Task: estimate the PBEsol on HSE06 geometries result for a Tc$_{\mathrm{Zr}}$ center in monoclinic ZrO$_{2}$ (space group P2$_{1}$/c, No. 14) (charge -1, spin 1, about C1 symmetry, nucleus: Zr with 7 O at 2.05 to 2.27 Å, 3.18 Å from the atom with the most spin) (remark: not checked against measurements).
Answer: quadrupolar coupling constant of ⁹¹Zr -18.8 MHz

Task: estimate the DFT-HSE06 result for the N$_{\mathrm{O}}$–Ta$_{\mathrm{Hf}}$ complex in ordered Hf$_{0.5}$Zr$_{0.5}$O$_{2}$ (space group Pc, No. 7) (polar orthorhombic phase, Hf and Zr in alternate (001) planes, charge -1, spin 1/2, on the O site with 2 Hf and 2 Zr at a mean 2.19 Å, about C1 symmetry, nucleus: Zr with 6 O at 2.07 to 2.28 Å and 1 N at 2.09 Å, 3.42 Å from the atom with the most spin) (remark: not checked against measurements).
Answer: quadrupolar coupling constant of ⁹¹Zr 28.7 MHz and η 0.60